DFT results

r²SCAN predicts that SrRhPdSi2 (I-4m2) has a Drude plasma frequency of 4.57 eV, a √⟨v_F²⟩ of 5.00 ×10⁵ m/s, a ρλ of 12.6 ×10⁻¹⁶ Ω m², a minimum unscreened plasma frequency of 4.38 eV, a maximum plasma energy ħω_p of 4.66 eV and an electrical resistivity times electron mean free path (ρ·λ) for transport along the best axis of 11.1 ×10⁻¹⁶ Ω m².

r²SCAN gives Ca2Cu7Zn (P-4m2) an unscreened free-carrier plasma energy ħω_p of 5.52 eV, a smallest principal Drude plasma energy ħω_p of 4.49 eV, a ħω of the lowest plasmon of 8.08 eV, a localized surface plasmon resonance quality factor −ε_1/ε_2 at 633 nm of 1.8, a solar absorptance of an opaque sample of 24 % and a daylight transmittance of a 10 nm film of 41 %.

r²SCAN predicts that Ni₁₂Sc (I4/mmm, #139) has a first-neighbor distance r(Ni–Ni) of 2.30 Å and a distance between the nearest scandium and nickel atoms of 2.85 Å.

r²SCAN gives Zn₈Ni₄Hf (I4/mmm, #139) an average partial charge on hafnium by Bader partitioning of 1.63 e, an average partial charge on nickel by Bader partitioning of -0.43 e and an average partial charge on zinc by Bader partitioning of 0.01 e.

r²SCAN predicts that Ga₂Ru₂Sc (P4/mbm, #127) has a PDOS(E_F) of scandium 3d orbitals per eV per atom of Sc of 0.19, a PDOS(E_F) of ruthenium 4d orbitals per eV per atom of Ru of 0.52, a PDOS(E_F) of gallium 4s orbitals per eV per atom of Ga of 0.011 and a PDOS(E_F) of gallium 4p orbitals per eV per atom of Ga of 0.14.

r²SCAN gives AuTi₄SbN₂ (P-6m2, #187) an average partial charge on titanium by Bader partitioning of 1.52 e, an average partial charge on gold by Bader partitioning of -1.23 e, an average partial charge on antimony by Bader partitioning of -0.96 e and an average partial charge on nitrogen by Bader partitioning of -1.94 e.

r²SCAN predicts that Ti₂ZnSe₄ (Fd-3m, #227) has a per-atom electron population of the occupied Zn(3d) states of 10, an occupied Zn 3d band centre relative to E_F of -7.63 eV, a per-atom electron population of the occupied Ti(3d) states of 2.7, an occupied Ti 3d band centre relative to E_F of -2.38 eV, a per-atom electron population of the occupied Se(4p) states of 4.8 and an occupied Se 4p band centre relative to E_F of -3.50 eV.

r²SCAN predicts that Ga₄Mg₄La₅ (I4/m, #87) has a density of states at the Fermi energy of 0.63 per eV per atom.

r²SCAN predicts that PtZrSi (Pnma, #62) has a C44 of 119 GPa, a C55 of 114 GPa and a C66 of 121 GPa.

r2SCAN+rVV10 gives TlNaCs₂As₂ (Ibam, #72) an absolute value of the nuclear quadrupole coupling constant of arsenic of 142 MHz and a highest As NQR frequency of 70.8 MHz.

r²SCAN gives BaCa2Zn2Ge2 (R-3m) a per-atom electron population of the occupied Ba(5p) states of 6.0, an occupied Ba 5p band centre relative to E_F of -14.36 eV, a per-atom electron population of the occupied Zn(3d) states of 10, an occupied Zn 3d band centre relative to E_F of -8.06 eV, a per-atom electron population of the occupied Ge(4s) states of 1.7 and an occupied Ge 4s band centre relative to E_F of -8.98 eV.

r²SCAN gives Ga₂Zr₄S (C2/m, #12) a C44 of 83.5 GPa, a C55 of 64.5 GPa, a C66 of 106 GPa, a C15 of 17.4 GPa, a C25 of -0.2 GPa and a C35 of -17.5 GPa.

r²SCAN gives AgSrP (P6₃/mmc, #194) a m* of holes parallel to the (001) plane of 0.14 m_0 and a hole mass parallel to the c-axis of 0.94 m_0.

HSE gives Cr₂PbTl₂O₈ (R-3m, #166) a computed band-gap energy of 3.09 eV.

r²SCAN predicts that In₂SiF₆ (Fm-3m, #225) has an electron band mass of 0.54 m_0.

r2SCAN+rVV10 predicts that InK₄Cl₅ (C2/m, #12) has a principal EFG component V_zz at the In site of 0.50 ×10²¹ V/m², an indium electric field gradient (EFG) asymmetry parameter of 0.78, an absolute value of the nuclear quadrupole coupling constant of indium of 9.29 MHz and a highest In NQR frequency of 1.47 MHz.